{"formula": "alpha-Pt2Si", "xc": "PET-OMAD-S (machine-learned potential)", "remark": "doubtful", "heat of formation [eV/atom]": -0.7, "experimental value": "formation enthalpy -213.4 kJ/mol"}
{"formula": "L12 Ag3Au", "sg": "Pm-3m", "xc": "GGA-PBEsol", "heat of formation [eV/atom]": 0.0}
{"formula": "ordered Mg0.75Zn0.25O", "sg": "Pm-3m", "xc": "GGA-PBE", "remark": "doubtful: it includes the strain energy of another functional's geometry", "heat of formation [eV/atom]": -2.2}
{"formula": "Ta2VMoC2", "sg": "P3m1", "xc": "revPBE", "heat of formation [eV/atom]": -0.5}